Computed values

Formula & Case & Theory & Remark & Log10 of the net rate per site in s⁻¹, ignoring competing reactions (150 °C) & Log10 of the net rate per site in s⁻¹, ignoring competing reactions (250 °C) & Log10 of the net rate per site in s⁻¹, ignoring competing reactions (350 °C) \\
\hline
non-crystalline SiO$_2$ with 4.1 surface OH groups per square nanometer & reaction [C4H11O2Si]* + Ru(tmm)(CO)3 → [C4H11O2Si]Ru(tmm)(CO)2* + CO (Ru(tmm)(CO)3 = tricarbonyl(trimethylenemethane)ruthenium) at a full inhibitor layer of butyltrihydroxysilane (bound by Si(nBu)(OH)3 + H* → SiC4H11O2* + H2O; 2.8 per nm²), less one molecule per cell,, 1.45 nm² periodic slab, gas held at 10 Pa & transition-state theory on optB88-vdW//r2SCAN+rVV10 & not checked against measurements; from a constrained structure, not a true saddle; one patch of a glass that a learned potential made; the slab has a lower form; with estimated vibrations & -12.5 & -10.5 & -9.0 \\
bare (0001) face of ruthenium & reaction RuO4 → RuO3* + O* at a full inhibitor layer of iodoethane (bound by EtI → C2H4* + I* + ½ H2; 2.5 per nm²), less one molecule per cell,, 1.57 nm² periodic slab, gas held at 10 Pa & transition-state theory on rev-vdW-DF2//r2SCAN+rVV10 & not checked against measurements; its electronic state is in doubt; with estimated vibrations & 4.3 & 4.3 & 4.2 \\